First-principles data

* AgGaGeSe4 (space group I-4): vdW-DF-cx (remark: doubtful: it includes the strain energy of another functional's geometry) formation enthalpy -0.3 eV per atom
* Mg2SnSiP4 (space group I-4, no. 82): TM (remark: doubtful: it includes the strain energy of another functional's geometry) formation enthalpy -0.4 eV per atom
* Ti2NbBi (space group P4/mmm): LAK formation enthalpy 0.0 eV per atom
* LaLu2Ga2 (space group I4/mmm, no. 139): DFT (LDA) (remark: doubtful: it includes the strain energy of another functional's geometry) formation enthalpy -0.4 eV per atom
* Ir4In4AlB (space group C2/m): DFT (LDA) (remark: doubtful: it includes the strain energy of another functional's geometry) formation enthalpy -0.3 eV per atom
* MoGeSi (space group I4mm, no. 107): DFT-HSE06 formation enthalpy -0.3 eV per atom
* Mg3AlGaO6 (space group R3m, no. 160): DFT-HSE06 (remark: doubtful: it includes the strain energy of another functional's geometry) formation enthalpy -2.6 eV per atom
* LiSbS (space group P21/m): DFT (LDA) (remark: doubtful: it includes the strain energy of another functional's geometry) formation enthalpy -0.8 eV per atom
* Mg2V4CN (space group P-3m1, no. 164): MACE-MPA-0 (machine-learned potential) formation enthalpy -0.4 eV per atom
* SrCaPtCu (space group F-43m, no. 216): BLYP formation enthalpy -0.7 eV per atom
* Ga2O3 (space group Ia-3, no. 206): DFT-r2SCAN formation enthalpy -2.1 eV per atom [experiment: Ga2O3 (β, monoclinic, C2/m): formation enthalpy -1089.1 kJ/mol]
* LaZnGa (space group P63/mmc, no. 194): DFT-r2SCAN formation enthalpy -0.6 eV per atom